First-principles data

compound, space group, functional, result
YScAg, I4mm, PBEsol, wavenumber of the lowest-lying optical phonon at the Brillouin zone centre (negative if imaginary) 106.0 1/cm
C3ClN, P21/m, r2SCAN+D3(BJ), calculated band-gap energy 3.97 eV